Computed values

Within r²SCAN on r²SCAN+rVV10 geometries, a C atom (bonded to 3 H and Ga, and to Hf of the surface) of intact adsorbed GaMe3 on bare m-HfO2(-111) surface (surface concentration Γ = 0.76 nm⁻²) is found to have a ground-state q_Bader(C) of -0.52 e, a Bader atomic charge q(C) in the core-hole final state, hole charge counted of -1.26 e and a number of electrons gained by the adsorbate on core-hole formation from Bader analysis, which overestimates the charge transfer of 0.17.